According to r²SCAN, InAl2As3 in Cc has an average volume per atom of 24.6 Å3/atom.
At the r²SCAN level, Ta2MoTc in Fm-3m shows a modulus of rigidity of 114 GPa and a Young's modulus (Y) of 299 GPa.
At the r²SCAN level, hafnium silicon selenide (HfSiSe) in P4/nmm shows a formation enthalpy of -1.11 eV atom⁻¹.
According to r²SCAN, NaCl-type potassium iodide has a magnetic moment of 0.00 μB per atom.